{"formula": "beta-trisilicon tetranitride", "case": "(0001) facet, 7.3 Å film", "xc": "DFT (PBE)", "ionization potential [eV]": 5.76}
{"formula": "tetragonal zirconium tin oxide (ZrSnO4)", "sg": "I4_1/amd, No. 141", "case": "(001) facet, 3.4 Å film", "xc": "DFT (PBE)", "ionization potential [eV]": 6.40}
{"formula": "InSb (indium monoantimonide)", "case": "film, in (110) orientation,, about 12 Å thick", "xc": "DFT (PBEsol)", "ionization potential [eV]": 4.54}
{"formula": "β-gallium monoselenide", "case": "two-dimensional structure, 2 layers", "measured": "GaSe (phase not stated): ionisation energy = 5.4 eV", "xc": "LDA+SOC", "ionization potential [eV]": 5.65}